{"formula": "otherwise H-covered Si(110)", "case": "band of the Si-H stretch of SiH2 bonded to Ge and Si (2 modes per cell) at the reacting site after the step Si2H6(g) → Si2H5* + H* (at two bonded surface atoms (bare Si and bare Ge)), 1.3 nm² cell", "xc": "rev-vdW-DF2", "remark": "the product may have lower forms", "mean harmonic wavenumber weighted by IR intensity [cm-1]": 2101}
{"formula": "clean niobium (110) surface", "case": "ordered monolayer of the carboxylic acid C7H6O2 (R-COOH → RCOO* + ½ H2, R = phenyl)", "xc": "BEEF-vdW on rev-vdW-DF2 geometries", "remark": "this kind of calculation missed its lab check; at one density or more, a carboxylate has bent over, and binds through its carbon too", "coverage Γ of lowest E per molecule (tested at 3.72, 4.34 and 5.21) [molecules/nm²]": 4.34}
{"formula": "Pd2Al3", "sg": "#164", "case": "suspended (11-20)-oriented film, 0.21 nm in thickness,, 1 atomic layer, 300 K, current along [1-100]", "xc": "PBEsol on rescaled r²SCAN geometries", "remark": "not checked against measurements", "ballistic conductance per width G/W at -0.2 eV relative to the Fermi level [G₀/nm]": 2.53, "ballistic conductance per width G/W at -0.1 eV relative to the Fermi level [G₀/nm]": 2.68, "ballistic conductance per width G/W at +0.1 eV relative to the Fermi level [G₀/nm]": 2.98, "ballistic conductance per width G/W at +0.2 eV relative to the Fermi level [G₀/nm]": 2.86}
{"formula": "a-Ga-Zn-O (cation ratio Ga:Zn = 1:1)", "case": "Zn atom (bonded to 4 O at 1.95 to 2.13 Å), defect-free, quenched sample 6", "xc": "HSE06 on r²SCAN geometries", "remark": "such values missed their lab check; a learned potential made the glass", "⁶⁷Zn quadrupole coupling constant (C_Q) [MHz]": 19.0}